Calculated properties

Compound & Symmetry & Method & Result & experimental value \\
\hline
InGa2P2Sb & I-4m2 & PET-OMat-S (machine-learned potential) & C$_{44}$ 42.90 GPa; isotropic Poisson ratio (VRH) 0.253; estimated Vickers hardness (empirical correlation) 5.032 GPa; longitudinal sound velocity v$_{l}$ (polycrystalline) 4.618 km/s; v$_{t}$ (polycrystal) 2.656 km/s; Debye characteristic temperature from elastic data 297.7 K & - \\
bcc Mo & - & BLYP & C$_{44}$ 80.87 GPa & C44 109 GPa (bcc, single crystal) \\